Within r2SCAN+rVV10, O2 adsorbed on bare 4H-SiC(11-20) (coverage 0.93 per nm², intact) is found to have a shortest bond from adsorbate O to surface Si of 1.72 Å, a shortest bond from adsorbate O to surface C of 1.42 Å and a largest change in O-O bond length on adsorption of 0.307 Å.
OH on NiSi2(111) with Si termination and an O precoverage of 10.4 per nm² (slab area 1.15 × 10⁻¹⁴ cm² per cell) was studied in rev-vdW-DF2 (remark: the surface itself rearranges; the layer rearranges into a lower form than its reference; may include a further rebuilding of the surface), where its shortest bond from adsorbate O to surface Si equals 1.64 Å and its O-H bond length within the adsorbate equals 0.98 Å.